First-principles data

LAK on r²SCAN geometries gives the 105 O atoms in amorphous In-Ga-Zn-O (In:Ga:Zn = 10:1:1) (melt-quench model no. 3, without defects) (remark: such values missed their lab check; a learned potential made the glass) a mean size of the quadrupole coupling C_Q of ¹⁷O (over all) of 2.76 MHz, a mean size of the quadrupole coupling C_Q of ¹⁷O (over the 29 bonded to 3 metals) of 4.10 MHz and a mean size of the quadrupole coupling C_Q of ¹⁷O (over the 76 bonded to 4 metals) of 2.25 MHz. HSE06 on r²SCAN geometries gives the 96 O atoms in low-density a-InGaZnO₄ model with ρ = 5.53 g·cm⁻³ (melt-quench model no. 4, without defects) (remark: such values missed their lab check; a learned potential made the glass) a mean size of the quadrupole coupling C_Q of ¹⁷O (over all) of 4.18 MHz, a mean size of the quadrupole coupling C_Q of ¹⁷O (over the 60 bonded to 3 metals) of 5.01 MHz and a mean size of the quadrupole coupling C_Q of ¹⁷O (over the 33 bonded to 4 metals) of 2.74 MHz.